DFT-PBEsol predicts that Au [Im-3m] has a lattice constant a of 3.262 Å, a mean distance to the nearest neighbour of 2.825 Å and a mean distance from Au to its 8 nearest neighbours of 2.825 Å.

DFT-PBEsol predicts that substitutional phosphorus on the carbon site in rhombohedral Al2CS [R3m] (sublattice concentration 1/7) has a lattice constant a of 3.486 Å, a lattice constant c of 18.10 Å, a mean distance from the doped site to its 4 nearest neighbours of 2.337 Å and a change in volume per atom of 3.114 %.